Computed values

| Compound | Case | Functional | Remark | Result |
|---|---|---|---|---|
| amorphous Al2O3 with 7.2 OH per nm² | reaction OH* + triazole → C2H2N3* + H2O (triazole = 1,2,4-triazole), 1.11 nm² cell | r2SCAN+rVV10 | one patch of a glass that a learned potential made; other bonds change too; the slab has a lower form | d_TS(H–O) of the bond formed in the reaction 1.00 angstrom; d_TS(Al–N) of the bond formed in the reaction 2.73 angstrom; d_TS(N–H) of the bond cleaved in the reaction 1.79 angstrom; d_TS(Al–O) of the bond cleaved in the reaction 1.90 angstrom; lower limit on the imaginary-mode wavenumber at the TS 67 cm^-1; zero-point vibrational energy (ZPVE) correction to the transition-state energy vs separated reactants 0.08 eV |
| the gas-phase dissociation n-C3F7I⁺ → CF3CFCF2I + F⁺ | parent molecule: heptafluoro-1-iodopropane | ωB97M-V//ωB97X-D3(BJ) | not checked against measurements | E_diss at 0 K 12.31 eV |
| gaseous SnMeF2 | name: difluoro(methyl)tin | ωB97X-D3(BJ) | - | R_Sn–C 2.162 angstrom; Sn–F interatomic distance (central atom to ligand) 1.930 angstrom; ∠C–Sn–F 105 deg; θ(F–Sn–F) 101 deg |
| amorphous Si28B6P4O75 (BPSG, 3 B : 2 P : 14 Si) | reaction B-O + NH3 → B-NH2 + H-O of one molecule with one B-O bond, B–O scission at a site chosen as representative, 1.36 Å bond, target B bound to 3 O, leaving-group O shared by 1 B and 1 Si with a bridging angle of 127° | r2SCAN+rVV10 | not checked against measurements; the glass is a bond-switching model | initial-state energy (molecule next to the bond) referenced to the free gas and the bare glass -0.80 eV |
| amorphous Ta2O5 with 4.7 OH per nm² | reaction [C4H9S]* + Hf(NMe2)4 → NMe2* + [C4H9S]Hf(NMe2)3 (Hf(NMe2)4 = tetrakis(dimethylamido)hafnium) at a full inhibitor layer of butanethiol (bound by BuSH + OH* → C4H9S* + H2O; 3.1 per nm²), 1.27 nm² cell | optB88-vdW//r2SCAN+rVV10 | not checked against measurements; one patch of a glass that a learned potential made; the slab has a lower form | energy of the separated products relative to the separated reactants 0.04 eV |
| wurtzite Al0.75Sc0.25N with Y on 8.33% of the cation sites | (0001) film at 0% biaxial strain, one quasi-random Al32Sc12Y4N48 cell, uniform polarization reversal through the layered hexagonal structure | r2SCAN+rVV10 | not checked against measurements | polarization switching barrier 275.1 meV per formula unit; energy offset of the reversed-polarization state from the starting state, without dopant migration 14.6 meV per formula unit |
| BHCl2 adsorbed on the Mo (321) facet | - | detailed balance with unit sticking on r2SCAN+rVV10//rev-vdW-DF2 | the same calculation in rev-vdW-DF2 missed its lab check on binding energies; some starts fell apart, so it may be short-lived | log10(k_d/s⁻¹) for desorption at 200 °C -12.1; log10(k_d/s⁻¹) for desorption at 300 °C -7.0; log10(k_d/s⁻¹) for desorption at 400 °C -3.5 |
| H at an interstitial site in amorphous In-Ga oxide (In:Ga = 2:1 at. ratio) | structure 3, 180 atoms per cell | HISS + transition-state theory with r2SCAN prefactors | a learned potential made the glass; the activation energy is too high, to judge by measurements | base-10 logarithm of the defect diffusivity in cm²/s at 100 °C in the +1 charge state -21.8; base-10 logarithm of the defect diffusivity in cm²/s at 200 °C in the +1 charge state -17.4; base-10 logarithm of the defect diffusivity in cm²/s at 300 °C in the +1 charge state -14.5; base-10 logarithm of the defect diffusivity in cm²/s at 400 °C in the +1 charge state -12.5 |
| bare (111)-oriented rhodium surface | S atom (in F3S; bonded to 3 F, and to Rh of the surface) of reacted SF6 (split into F3S (on Rh) and 3 × F (on Rh)), at a coverage of 1.01/nm² | RPBE ΔSCF on r2SCAN+rVV10 geometries | its lab check passed, but had no case like this; other products may be lower | S 2p3/2 BE (vs. E_F, one-point calibration to experiment) 167.40 eV |
| Rh(SiH3)(CO)3 + CO dissociation channel of the isolated Rh(SiH3)(CO)4 molecule | - | B2GP-PLYP-D3(BJ)//ωB97X-D3(BJ) | not checked against measurements | bond cleavage energy at 0 K 1.03 eV |
| CoCl2(10-14) | reaction Co* + THF(g) → Co(THF)* at a top Co atom (originally bonded to 5 Cl), 1.49 nm² cell | ωB97M-V//r2SCAN+rVV10 | not checked against measurements | energy of reaction for ligand uptake -1.07 eV |
| gas-phase reaction GeMe2(OMe)2 → GeMe(OMe)2 + Me | - | a collision-limit estimate on PBE0-D3(BJ) | not checked against measurements | log10 of an upper bound on the high-pressure rate constant in s⁻¹ at 200 °C -17.2; log10 of an upper bound on the high-pressure rate constant in s⁻¹ at 300 °C -10.9; log10 of an upper bound on the high-pressure rate constant in s⁻¹ at 400 °C -6.5 |